crystal; functional; result
Ta(HCl)(NH2)Cl3/ε-TaN(10-11) (N-terminated surface); rev-vdW-DF2; "intra-adsorbate Ta–N bond length 2.16 Å; longest nitrogen-hydrogen bond length in the adsorbate 1.03 Å"
Ta(CH3C(CH2)(CH3)N)* on Si-terminated TaSi2(10-12); rev-vdW-DF2; "intra-adsorbate Ta–N bond length 2.11 Å; intra-adsorbate C–N bond length 1.53 Å"